Calculated properties

Formula  Symmetry  System  Theory  Remark  Result
monoclinic ZrO2  P21/c  In on Zr's site, charge 0, spin 1/2, about C1 symmetry, nucleus: O with 3 Zr at 2.10 to 2.17 Å and 1 O at 2.33 Å, 2.33 Å from the atom with the most spin  HSE06  a lower, rearranged state exists  isotropic hyperfine interaction with the oxygen-17 nucleus -46.8 MHz; anisotropic part b of the ¹⁷O hyperfine interaction (A∥ = a_iso + 2b) -46.3 MHz; nuclear quadrupole coupling constant of ¹⁷O -4.36 MHz; η 0.28; N↑ − N↓ in the atom's Voronoi cell 0.283 electrons; local s-channel spin population (PAW-sphere projection) 0.008 electrons
bixbyite In2O3  Ia-3  Ge on In's site next to Mg on In's site, charge +1, spin 1/2, on the In site with 6 O at a mean 2.18 Å and the In site with 6 O at a mean 2.19 Å, about C1 symmetry, nucleus: In with 6 O at 2.16 to 2.32 Å, 2.32 Å from the atom with the most spin  PBEsol on HSE06 geometries  a lower, rearranged state exists  quadrupolar coupling constant CQ of ¹¹⁵In 158 MHz; N↑ − N↓ in the atom's Voronoi cell -0.004 electrons
amorphous ternary oxide containing indium and gallium in a mole ratio of 3 to 1  -  O atom (bonded to 4 In; 3.84 Å from the defect) at interstitial H (charge +1; as a hydroxyl; nearest metals In at 2.6 Å, In at 2.6 Å, In at 2.6 Å, In at 2.8 Å and In at 3.2 Å)  r2SCAN  not checked against measurements; a learned potential made the glass; includes a lasting rearrangement of the glass; without the cell's charged background, about 0.2 eV higher per unit of positive charge; with the core hole its sign may differ  O 1s binding energy shift without final-state effects, relative to the O average in the defect-free film -0.23 eV; initial-state chemical shift of the O 1s XPS binding energy from the same atom's defect-free value -0.23 eV
metal-ferroelectric-metal stack of (111)-oriented Pca2_1 Hf0.5Zr0.5O2 and Ir(111) electrodes at zero bias  -  6 cation planes thick, ordered alloy, fcc Ir strained to fit the film, abrupt single-domain model, polarization counted from cubic fluorite, with 1 O removed for each outermost cation at its top interface, at the top electrode  RPBE on r²SCAN+rVV10 geometries  the same calculation in r2SCAN+rVV10 missed its lab check; includes any change in the interface's bonding  Φn(P away from electrode) − Φn(P toward electrode) 0.25 eV
the aqueous cleavage of the Ti-O bond of Ti(OH)3-OSi(OH)3 (a cluster model of a silicate of Ti) by H3PO4  -  3 further explicit waters, etchant at 1 mol/L, a path on which the metal first binds the new group  ωB97M-V/C-PCM//B3LYP-D4  this method missed its lab check; includes the metal's uptake of water; the metal may hold too few waters; forms with a further bridge, which can be much lower, were left out  free-energy change from the separated reactants to the third intermediate at 25 °C (scissile bond intact, incoming non-water group coordinated to the metal) -11.6 kJ mol⁻¹; fourth transition-state free energy with respect to infinitely separated reactants (titanium–oxygen bond cleavage, 25 °C) 2.9 kJ mol⁻¹; ΔGPC relative to isolated reactants (T = 25 °C) -31.8 kJ mol⁻¹
ordered Mg0.125Zn0.875Se  F-43m, no. 216  Li dopant on a Zn site, ordered compound, not a random alloy, Wyckoff site 4b, 4 × Se at d_avg = 2.47 Å  HSE06 + a hydrogenic model with r²SCAN's band mass  the host's gap may be too narrow; not checked against measurements  ε(0/1-) − Ev 0.13 eV; Ec − ε(0/1-) 2.37 eV
the reaction Al(N(CH3)2)(dmap)* → Al(dmap)* + N(CH3)2* on Al/Cu-terminated θ-CuAl2(101)  -  dmap: 1-dimethylamino-2-propoxide  RPBE//rev-vdW-DF2  -  activation barrier relative to the adsorbed reactant 0.57 eV
H_ad–Cr_Mo complex, free-standing 2H-phase MoTe2 single layer  -  -  HSE06  the same atoms are lower as another defect; such sites, shapes and spins missed their lab check  Cr Bader charge, charge state 0 0.84 e; shortest H–Te interatomic distance at charge 0 1.70 Å; height of hydrogen above the surface atomic plane of the 2D layer (charge state 0) 1.30 Å; H Bader charge, charge state 0 -0.24 e; shortest Cr–Te interatomic distance at charge -1 2.60 Å; Cr Bader charge, charge state -1 0.85 e